defect chalcopyrite HgIn₂Te₄ [No. 82]; GGA-PBE; calculated bandgap: 0.51 eV [measured: band gap 0.86 eV (defect chalcopyrite, 298 K, structure assignment uncertain)]
Na₃MoO₄Cl [No. 129]; r²SCAN; calculated bandgap: 4.78 eV